Calculated properties

| compound | case | method | remark | core-level Hf 4f7/2 binding-energy shift (relative to the substrate's own line) [eV] |
|---|---|---|---|---|
| OH-terminated m-HfO2(-111) (terminal OH: 2.3 nm⁻², bridging OH: 2.3 nm⁻²) | surface Hf atom (bonded to 6 O, and to O of the adsorbate; 1.5 Å below the adsorbate-free surface's top heavy atom; one of 2 alike) beside the adsorbed product of the step O-H* + Hf(OtBu)4 → O-Hf(OtBu)3* + tBuOH, coverage 0.76 per nm² | PBEsol ΔSCF on r2SCAN+rVV10 geometries | its lab check passed, but had no case like this; the product may have lower forms; less sure for a transition metal in a compound | 0.19 |